Simulation summary

Crystal	Space group	System	Method	Remark	Result
tantalum silicide TaSi2	P6222	randomly distributed Ta vacancies, 12.2 per 100 lattice sites, or 37% of the Ta sites	r²SCAN on PBEsol geometries	-	rough share of the projected density of states at the Fermi level (on Ta) 66 %; rough share of the projected density of states at the Fermi level (on Si) 34 %
zirconium silicide ZrSi2	Cmcm	randomly distributed Si vacancies, 2.9 per 100 lattice sites, or 4% of the Si sites	r²SCAN on PBEsol geometries	-	rough share of the projected density of states at the Fermi level (on Zr) 72 %; rough share of the projected density of states at the Fermi level (on Si) 28 %
RuAl	Pm-3m	randomly placed Cl atoms on Ru sites, 6.1 per 100 lattice sites, or 12% of the Ru sites	r²SCAN on PBEsol geometries	many defects may have changed form on relaxing	rough share of the projected density of states at the Fermi level (on Ru) 97 %; rough share of the projected density of states at the Fermi level (on Al) 1 %; rough share of the projected density of states at the Fermi level (on Cl) 2 %
Al-Sc compound Al3Sc	Pm-3m	H atoms randomly occupying interstitial sites, 5.8 per 100 lattice sites, begun on the site that a DFT search chose	r²SCAN on PBEsol geometries	the interstitials may not be on their most stable site	rough share of the projected density of states at the Fermi level (on Sc) 67 %; rough share of the projected density of states at the Fermi level (on Al) 33 %; rough share of the projected density of states at the Fermi level (on H) 0.0 %
tantalum nitride Ta2N	P-3m1	randomly distributed N vacancies, 3.0 per 100 lattice sites, or 9% of the N sites	r²SCAN on PBEsol geometries	-	rough share of the projected density of states at the Fermi level (on Ta) 96 %; rough share of the projected density of states at the Fermi level (on N) 4 %
platinum silicide PtSi	Pnma	randomly distributed substitutional Si on Pt sites, 3.0 per 100 lattice sites, or 6% of the Pt sites	r²SCAN on PBEsol geometries	the perfect host distorts too; many defects may have changed form on relaxing	rough share of the projected density of states at the Fermi level (on Si) 26 %; rough share of the projected density of states at the Fermi level (on Pt) 74 %
CoSi2	Fm-3m	randomly placed Ge atoms on Si sites, 12.1 per 100 lattice sites, or 18% of the Si sites	r²SCAN on PBEsol geometries	-	rough share of the projected density of states at the Fermi level (on Co) 77 %; rough share of the projected density of states at the Fermi level (on Si) 17 %; rough share of the projected density of states at the Fermi level (on Ge) 7 %
NiSi	Pnma	randomly placed Ni atoms on Si sites, 12.0 per 100 lattice sites, or 24% of the Si sites	r²SCAN on PBEsol geometries	the lattice partly rebuilt itself on relaxing; a cell changed shape, which a film might not allow	rough share of the projected density of states at the Fermi level (on Ni) 91 %; rough share of the projected density of states at the Fermi level (on Si) 9 %